HgTlCl, (100) film, about 9 Å thick (on the ordered crystal's own axes), with F for the outermost Cl by LDA -> EA 3.83 eV
Sn2S3, neutral Sn-on-S antisite (3-fold site) in a sheet, 30-atom cell by HSE06 (remark: doubtful) -> EA 4.99 eV
TiSnS3Se (space group Cm), 2D slab, 1L by r²SCAN+D3(BJ) (remark: doubtful) -> EA 6.33 eV
arsenic trioxide, 2D slab by LDA -> EA 2.59 eV